Simulation summary

[r²SCAN] MoReSe4, freestanding sheet: work function = 4.47 eV
[r²SCAN] TaSe2, sheet: work function = 5.55 eV
[DFT-LDA] ZrSnSe4, sheet, +0.8% biaxial strain in its plane: work function = 6.05 eV
[DFT-LDA] C (carbon), freestanding sheet, -1% uniaxial strain in its plane, at right angles to a shortest lattice vector: work function = 4.46 eV